Calculated properties

Calculations on a Zn atom (bonded to 4 O; 3.40 Å from the defect) (the lower in coupling of 2 such) at interstitial H (charge -1; as a hydroxyl; nearest metals Zn at 2.4 Å, Zn at 2.4 Å, Ga at 2.7 Å, In at 3.0 Å and Zn at 3.4 Å) in InGaZnO4 in a low-density amorphous state at 5.24 g/cm³ with HSE06 on r2SCAN geometries (remark: such values missed their lab check; a learned potential made the glass; metals trap two of the electrons, and in HSE06 such forms are almost never as stable as charge +1; includes a lasting rearrangement of the glass) yield a ⁶⁷Zn quadrupolar coupling constant C_Q of -35.4 MHz.